DFT results

r²SCAN predicts that GaAl4P4As (R3m) has a lowest optical phonon at the zone centre (negative if imaginary) of 60.79 cm⁻¹. GFN1-xTB (tight binding) gives BAl3P2As2 (P3m1) a lowest optical phonon at the zone centre (negative if imaginary) of 49.92 cm⁻¹. PET-OMat-S (machine-learned potential) predicts that Al$_{2}$CrB$_{2}$ (#44) has a lowest optical phonon at the zone centre (negative if imaginary) of 130.8 cm⁻¹. PET-MAD-S 1.6 (machine-learned potential) predicts that K$_{2}$BrI (#123) has a lowest optical phonon at the zone centre (negative if imaginary) of 41.04 cm⁻¹. PET-MAD-S 1.6 (machine-learned potential) gives wurtzite InSb (#186) ((10$\bar{1}$0) in-plane biaxial strain of +2%) a lowest optical phonon at the zone centre (negative if imaginary) of 36.18 cm⁻¹. PBE+D3 predicts that cubic antiperovskite Ca$_{3}$NP has a lowest optical phonon at the zone centre (negative if imaginary) of 95.89 cm⁻¹. GGA-PBEsol predicts that LiCa3MgB3N6 (R-3m) (+3.6% biaxial strain in the (0001) plane, other dimensions held) has a lowest optical phonon at the zone centre (negative if imaginary) of 80.92 cm⁻¹, a mean electronic relative permittivity of 4.504, a long-wavelength refractive index (mean over directions) of 2.122 and a birefringence (extraordinary less ordinary index) of -0.034. GGA-PBE predicts that Nb$_{2}$CN (#166) ([0001] axis strained uniaxially by -0.8%) has a lowest optical phonon at the zone centre (negative if imaginary) of 166.5 cm⁻¹. r²SCAN gives AlIn$_{3}$O$_{6}$ (#146) ((0001) in-plane biaxial strain of -3.6%) a lowest optical phonon at the zone centre (negative if imaginary) of 141.3 cm⁻¹. PET-OMAD-S (machine-learned potential) predicts that BaAlSi (P-6m2) has a lowest optical phonon at the zone centre (negative if imaginary) of 98.31 cm⁻¹. GGA-PBE gives cubic perovskite ZrBaO$_{3}$ ((110) in-plane biaxial strain of +0.8%) a lowest optical phonon at the zone centre (negative if imaginary) of 89.22 cm⁻¹ and a mean electronic relative permittivity of 4.880. Experimentally, unstrained ZrBaO3 (Pm-3m) has an electronic permittivity of 4. r²SCAN gives L12 MnPt$_{3}$ (#221) a lowest optical phonon at the zone centre (negative if imaginary) of 119.2 cm⁻¹.